{"compound": "amorphous InGaZnO_x (In/Ga/Zn molar ratio 2/1/1)", "system": "O atom (bonded to 3 In and 1 Ga; 2.48 Å from the defect) at an O vacancy holding one H (charge -1; as H on metal; the missing O was bonded to 3 In and 1 Zn; nearest metals Ga at 1.6 Å, In at 1.7 Å, In at 2.4 Å, Zn at 3.0 Å and In at 3.6 Å)", "method": "LAK on r²SCAN geometries", "remark": "such values missed their lab check; a learned potential made the glass; metals trap two of the electrons, and in HSE06 such forms are almost never as stable as charge +1", "¹⁷O quadrupole coupling constant (C_Q) [MHz]": 3.31}
{"compound": "zinc-blende gallium(III) antimonide", "system": "Ti(Ga), optimal growth conditions for doping, Ti at -1.04 eV and Ga at -0.25 eV on a chemical-potential scale where the pure elements are 0", "method": "r²SCAN+rVV10 with HSE06 band edges", "remark": "an unsure finite-size correction; not checked against measurements", "formation energy in the +1 charge state with the Fermi level at the valence band maximum [eV]": 1.61, "formation energy in the 0 charge state with the Fermi level at the valence band maximum [eV]": 1.77, "formation energy in the -1 charge state with the Fermi level at the valence band maximum [eV]": 2.36, "energy of defect formation with the Fermi level at the gap centre [eV]": 1.77}
{"compound": "In2O3 in the Ia-3 structure with 3.12% substitution of In by Ti (9.5×10²⁰ cm⁻³)", "system": "neutral impurity under periodic boundary conditions, site surrounded by 6 O, site-symmetry group 2, cell held at the undoped r2SCAN lattice, without spin-orbit coupling", "method": "LAK on r²SCAN geometries", "remark": "not checked against measurements; another form is close in energy, and other methods may prefer it", "rigid-band EF − E_CBM of the pure host at equal electron concentration [eV]": 1.172, "N(EF) of the undoped host with rigid bands filled to the same electron concentration [per eV per cm³]": 1.6e+21}
{"compound": "aqueous-phase reaction of F⁻ with Si(SiH3)2(OH)-SiH3 (Si cluster model) that breaks the Si-Si bond", "system": "1 further explicit water, etchant at 1 mol/L, associative path", "method": "DLPNO-CCSD(T)/CBS//B3LYP-D4 plus ωB97M-V/SMD solvation", "remark": "this method missed its lab check; the change with temperature is unreliable; B3LYP-D4 and ωB97M-V disagree, so the saddle may be misplaced; with so few waters the separated reactants lie too high, so the etchant seems too reactive", "log₁₀(k_TST/s⁻¹) per bond (80 °C, [etchant] = 1 M)": 6.9}
{"compound": "OH-covered monoclinic HfO2(-111) (2.3 terminal OH nm⁻², 2.3 bridging OH nm⁻²)", "system": "band of the Hf-O stretch of OH bonded to Hf (mixed with the torsion of OH bonded to Hf; one mode per cell) at the reacting site before the step OH* + EtSH → SEt* + H2O, supercell cross-section 1.3 nm²", "method": "DFT (PBEsol)", "remark": "not checked against measurements", "surface-normal component of the infrared intensity per cell [km/mol]": 31}
{"compound": "Rh(211) with adsorbed cyclo-CH(CH2CH3)CH2CH2CH2CH2", "method": "RPBE//rev-vdW-DF2", "remark": "the same calculation in rev-vdW-DF2 missed its lab check", "surface binding energy of the adsorbate, Eb (negative if bound) [eV]": 0.49, "ΔE_form (ref. CH4(g) and H2(g)) [eV]": 6.16}
{"compound": "a-InGaZnO4 (cooling rate 3 K/ps)", "system": "H atom (neighbours Zn at 1.68 Å (which has 4 O), Ga at 2.11 Å (5 O); nearest O at 2.34 and 2.36 Å) with the most spin in its sphere at interstitial H (charge 0; as H on metal; nearest metals Zn at 1.7 Å, Ga at 2.1 Å, Ga at 2.6 Å, In at 2.9 Å and In at 3.3 Å)", "method": "DFT (r2SCAN)", "remark": "a learned potential made the glass; the structure isn't a minimum in HSE06; this form is never the stable one in HSE06", "s-orbital spin population in the atom's PAW sphere [electrons]": 0.208}
{"compound": "the reaction Mo(N(CH3)2)N* → Mo(N(CH3)2)* + N* on Mo/N-terminated β-Mo2N(001)", "method": "optB88-vdW//rev-vdW-DF2", "remark": "this method puts whole depositions too far uphill", "ΔE of reaction with adsorbates at infinite separation [eV]": 0.46}
{"compound": "CH2CHCHCH2/C54-TiSi2(111) (Si-terminated)", "method": "RPBE//rev-vdW-DF2", "remark": "the same calculation in rev-vdW-DF2 missed its lab check", "surface binding energy of the adsorbate, Eb (negative if bound) [eV]": -0.40, "ΔE_form (ref. CH4(g) and H2(g)) [eV]": 4.66}
{"compound": "bixbyite diindium trioxide", "system": "Mg(In)–V(O) complex, charge +2, spin 1/2, on the In site with 6 O at a mean 2.19 Å, about C1 symmetry, nucleus: In with 6 O at 2.12 to 2.36 Å, 4.62 Å from the atom with the most spin", "method": "DD-PBE0 on HSE06 geometries", "NQCC of ¹¹⁵In [MHz]": -126, "atomic spin population (Voronoi partitioning) [electrons]": 0.000}
{"compound": "O interstitial in an amorphous Ga-Zn mixed oxide (Ga:Zn = 2:1 by moles of metal)", "system": "site whose q = 0 relaxed structure is a peroxide, cation distances 1.86 Å (Ga) and 1.92 Å (Ga) for one O, 2.04 Å (Ga) and 2.11 Å (Zn) for the other", "method": "DD-PBE0", "remark": "a learned potential made the glass; not checked against measurements, and a related check on crystals missed; a single hole may be bound too weakly; one site in one model; a lower form of another sort isn't counted", "correlation energy U including structural relaxation [eV]": -0.70}
{"compound": "an In vacancy with added 2 H near the interface of amorphous HfO2 on amorphous In3GaZn2O8", "system": "3.2 Å into the amorphous In3GaZn2O8 from interface 1", "method": "hybrid DFT (HSE06)", "remark": "one site in one model; the glass itself may hold the carrier; includes a wider rearrangement of the stack; this method missed its lab check", "+3/+2 CTL referenced to the VBM of amorphous In3GaZn2O8 [eV]": 0.34}
{"compound": "wurtzite cadmium monosulfide", "space_group": "P63mc", "system": "Ru(Cd)", "method": "hybrid DFT (HSE06)", "emission bandwidth at 300 K for electron capture by a center of charge +2 [eV]": 0.39}
{"compound": "4H-SiC", "space_group": "P63mc", "system": "Ca on C's site, on the 2b site with 4 Si neighbours at a mean 1.88 Å", "method": "DFT (r2SCAN)", "remark": "the spin is unsure", "number of unpaired electrons (q = +4)": 0.0, "number of unpaired electrons (q = +3)": 1, "number of unpaired electrons (q = +2)": 0.0, "number of unpaired electrons (q = +1)": 1, "number of unpaired electrons (q = -1)": 1, "number of unpaired electrons (q = -2)": 0.0}
{"compound": "Hf(OH)3-OHf(OH)3 cluster model of HfO2 at the third transition state of hafnium–oxygen bond scission by HF2⁻ in water", "system": "no further explicit waters, etchant at 1 mol/L, a path on which the metal first binds the new group; at this point: H transfer", "method": "ωB97M-V/SMD//B3LYP-D4", "Hf-O WBO (bond to leaving group)": 0.67, "intrinsic atomic orbital (IAO) charge on the Hf center [e]": 1.93, "intrinsic atomic orbital (IAO) charge of the departing oxygen [e]": -0.88}
{"compound": "the aqueous oxidation of the Si-Si bond of SiH2F-SiH3 (a cluster model of silicon) by HO2⁻", "system": "3 further explicit waters, etchant at 1 mol/L, an alternative to the lowest path found, multistep oxidation", "method": "ωB97M-V/C-PCM//B3LYP-D4", "remark": "this method missed its lab check; rough, as a constrained structure stands in for a saddle", "ΔG‡(25 °C, largest rise from reactants or any earlier minimum) [kJ mol⁻¹]": 33.6}
{"compound": "diamond cubic Si", "space_group": "Fd-3m", "system": "Ge migration by the interstitial mechanism, path: the lowest for long-range travel, charge 0", "method": "DFT (r2SCAN)", "remark": "a rival form or path lies close; this method missed its lab check", "pressure derivative of the migration barrier, dE_m/dP [Å3]": 2.0, "dE_m/dε for in-plane biaxial strain, (001) plane (ε > 0 in tension, min. over orientations) [meV/%]": -60, "strain derivative of the migration barrier for biaxial strain in the (001) plane (tensile positive), maximum over orientations [meV/%]": 40, "lower limit over orientations of the slope of hopping barrier versus tensile strain, uniaxial loading along [110] [meV/%]": -64, "largest (most positive) strain coefficient of the migration energy among orientations, under uniaxial tension along [110] [meV/%]": 28}
{"compound": "gaseous SbHF2⁻", "system": "doublet, anion of: difluorohydridoantimony", "method": "ωB97X-D3(BJ)", "stockholder (Hirshfeld) charge on Sb [e]": 0.00, "stockholder (Hirshfeld) charge on H [e]": -0.10, "Hirshfeld charge on each F atom [e]": -0.45, "Sb Hirshfeld spin population": 0.88, "H Hirshfeld spin population": 0.02, "Hirshfeld spin on each F": 0.05}
{"compound": "pseudomorphic Pd on bare cubic TaN(100)", "method": "r²SCAN+rVV10", "remark": "this method missed its lab check on wetting; this method wrongly makes the bulk metal magnetic; depends on the slab's thickness, as the crystal is unstable; includes a change of the substrate itself; a soft, vacancy-free slab, unlike the real crystal; the slab's layers can slide, which moves energies by 0.2 eV", "formation energy per atom of monolayer 1 relative to the unstrained bulk metal (negative = wetting) [eV]": 0.16, "change in surface energy on adding the first monolayer, relative to the bulk metal [J m-2]": 0.26}
{"compound": "clean Ru(0001) surface", "system": "surface Ru atom (bonded to 9 Ru, and to C of the adsorbate; level with the adsorbate-free surface's top heavy atom; one of 3 alike) beside the adsorbed product of the step Ru(dmbd)(CO)3 → C9H9O3Ru* + H* (Ru(dmbd)(CO)3 dissociates at a C-H bond of one of the diene's methyls; dmbd = 2,3-dimethylbutadiene), surface concentration Γ = 0.99 nm⁻²", "method": "RPBE ΔSCF on r²SCAN+rVV10 geometries", "remark": "its lab check passed, but had no case like this; the product may have lower forms", "EB(Ru 3d5/2) (EF = 0, calibrated to one experimental line) [eV]": 279.73, "XPS chemical shift of Ru 3d5/2 from the substrate component [eV]": -0.26}
{"compound": "NiAl", "space_group": "Pm-3m", "system": "(6 -1 1) surface, unreconstructed, vicinal to Al-ended (100), third lowest-energy edge termination in PBEsol at midway chemical potentials, whose least coordinated atom is Al with 4 neighbours, with 1 more Al atom per period than the crystal and its terraces would have", "method": "DFT (PBEsol)", "remark": "not checked against measurements", "electron work function [eV]": 4.19}
{"compound": "acid dissociation [SiF3(OH)(H2O)] ⇌ [SiF3(OH)2]⁻ + H⁺ in water", "method": "r²SCAN-D4/SMD//B3LYP-D4 with no outer waters and a literature proton hydration energy", "remark": "the same calculation in ωB97M-V/SMD missed its lab check; the method's mean absolute error on like measurements is 4.0 log units", "acidity constant pK_a at 25 °C": -2.3}
{"compound": "barium rhodium phosphide (BaRh2P2)", "space_group": "I4/mmm", "system": "r2SCAN-relaxed structure", "method": "HSE06 + Boltzmann transport with a constant mean free path", "remark": "not checked against measurements", "transverse Lorentz-force magnetoresistance Δρ/ρ (mean over three axes, B × MFP = 100 T nm) [%]": 0.73, "transverse Lorentz-force magnetoresistance Δρ/ρ (mean over three axes, B × MFP = 1000 T nm) [%]": 27, "three-axis-averaged longitudinal orbital magnetoresistance at Bλ = 100 T·nm [%]": 0.31, "three-axis-averaged longitudinal orbital magnetoresistance at Bλ = 1000 T·nm [%]": 12}
{"compound": "amorphous SiO2 on β-Ga2O3(010)", "system": "model's 15 O atoms bonded to two Ga and one Si in the amorphous SiO2 in a stack", "method": "PBEsol on HSE06 geometries", "remark": "atoms' shifts narrowly missed their lab check; one small model of the interface; includes this model's interface dipole", "mean initial-state O 1s binding-energy shift (relative to the mean line inside the β-Ga2O3) [eV]": 0.48, "lowest initial-state O 1s binding-energy shift (relative to the mean line inside the β-Ga2O3) [eV]": -0.33, "highest initial-state O 1s binding-energy shift (relative to the mean line inside the β-Ga2O3) [eV]": 1.11}